DFT results

Task: estimate the ωB97X-D3(BJ) result for the product complex of the gas-phase protolysis NbCp(CO)4 + CH3OH → Nb(CH3O)(CO)4 + CpH (singlet).
Answer: Nb-C distance (bond that the reaction breaks) 2.30 Å, Nb-C Mayer bond order (bond that the reaction breaks) 2.15, H-O distance (bond that the reaction breaks) 4.31 Å, H-O Mayer bond order (bond that the reaction breaks) 0.00, Nb-O distance (bond that the reaction forms) 2.04 Å and Nb-O Mayer bond order (bond that the reaction forms) 0.80

Task: estimate the ωB97X-D3(BJ) result for the transition state of the gas-phase protolysis NbCp(CO)4 + HCl → NbCl(CO)4 + CpH (singlet path).
Answer: Nb-C distance (breaking bond) 2.40 Å, Nb-C Mayer bond order (breaking bond) 1.61, H-Cl distance (breaking bond) 1.87 Å, H-Cl Mayer bond order (breaking bond) 0.32, Nb-Cl distance (forming bond) 3.37 Å and Nb-Cl Mayer bond order (forming bond) 0.32